compound  space group  functional  result
tetragonal SnFe2Cu6S8  P-4m2  DFT (r2SCAN)  mean Bader effective charge QB of Cu 0.56 e; mean Bader effective charge QB of Fe 0.99 e; mean Bader effective charge QB of Sn 1.54 e; mean Bader effective charge QB of S -0.86 e
tetragonal GaIr2CaSi  P4/nmm  DFT (r2SCAN)  principal EFG component Vzz at the Ca site 1.56 ×10²¹ V/m²; EFG asymmetry parameter η at the Ca site 0.00; Ca quadrupolar coupling constant CQ (absolute value) 1.54 MHz; position of the highest-frequency peak in the calcium NQR spectrum 0.330 MHz; principal EFG component Vzz at the Ga site -2.04 ×10²¹ V/m²; EFG asymmetry parameter η at the Ga site 0.00
orthorhombic AgCeBaS3  Cmcm  r²SCAN+rVV10  shortest Ag–S distance 2.52 Å; shortest Ce–S distance 2.86 Å; shortest Ba–S distance 3.12 Å
monoclinic Zn2Sc2Ge3  C2/m  DFT (r2SCAN)  real part of the dielectric function at 633 nm 2.9; Im(ε) at 633 nm 21
tetragonal GaMg2LaGe  I4mm  DFT (r2SCAN)  shortest Ga–Ge distance 2.50 Å; shortest Mg–Ga distance 2.74 Å; shortest La–Ge distance 3.34 Å
CsGdCr2O8  P-3m1  DFT (r2SCAN)  in-plane electron effective mass m*ab 1.7 m₀; electron effective mass along c 4.5 m₀
CoIr3  P-6m2  DFT (r2SCAN)  mean imaginary dielectric constant ε₂ due to interband transitions at wavelengths of 800 to 2500 nm 77
UNI  P4/nmm  r²SCAN+rVV10  shortest U–N distance 2.27 Å; shortest U–I distance 3.39 Å